Simulation summary

According to RPBE ΔSCF on r²SCAN+rVV10 geometries, a surface Ni atom (bonded to H, 6 Al and 4 Ni; 0.2 Å below the adsorbate-free surface's top heavy atom; one of 2 alike) beside reacted SiH(NMe2)3 (split into C6H18N3Si (on Al and Ni) and H (on Ni)) on bare NiAl(110) (coverage 1.08 per nm²) (remark: its lab check passed, but had no case like this; other products may be lower) has a core-level Ni 2p3/2 binding energy (from the Fermi level, calibrated to one measured line) of 852.74 eV and a core-level Ni 2p3/2 binding-energy shift (relative to the substrate's own line) of -0.14 eV.